With r²SCAN ΔSCF on r²SCAN+rVV10 geometries, we obtain for a surface O atom (bonded to Si, and to O of the adsorbate; 0.5 Å below the adsorbate-free surface's top heavy atom) beside adsorbed atomic O on surface of dried amorphous SiO2, with exposed Si atoms under strain and 1.4 free OH per square nanometre (surface coverage 0.69 nm⁻²) (remark: its lab check passed, but had no case like this; one small patch, and a learned potential made the glass; the surface is metastable, as it has a lower form; a bond of the surface opens) an initial-state term of ΔEB(O 1s) relative to the substrate line of 1.59 eV.
With r²SCAN ΔSCF on r²SCAN+rVV10 geometries, we obtain for an O atom (bonded to O and Al of the surface; accepting an H bond from O) of adsorbed atomic O on a-Al2O3 (7.2 OH/nm²) (surface coverage 0.90 nm⁻²) (remark: not checked against measurements; one small patch, and a learned potential made the glass; the surface is metastable, as it has a lower form; at best metastable, as a reacted form is lower; a bond of the surface opens) an initial-state term of ΔEB(O 1s) relative to O attached to 2 H in H2O gas of 1.05 eV.
With r²SCAN ΔSCF on r²SCAN+rVV10 geometries, we obtain for an O atom (bonded to H and O, and to Zn of the surface; donating an H bond to O) of intact adsorbed H2O2 on bare amorphous InGaZnO4 substrate (surface coverage 0.86 nm⁻²) (remark: not checked against measurements; one small patch, and a learned potential made the glass; at best metastable, as a reacted form is lower) an initial-state part of the O 1s shift (relative to O bonded to H and O in gaseous H2O2) of 1.10 eV.
Calculations on an O atom (in ClMoO2; bonded to Mo; one of 2 alike) of the adsorbed product of the step Si-H* + MoO2Cl2 → Si-MoO2Cl* + HCl on (111) face of silicon whose topmost atoms each carry a single hydrogen atom (surface coverage 0.87 nm⁻²) with r²SCAN ΔSCF on r²SCAN+rVV10 geometries (remark: not checked against measurements; the product may have lower forms) yield an O 1s BE shift, initial-state part (reference: O bonded to Mo in gas-phase MoO2Cl2) of -0.75 eV.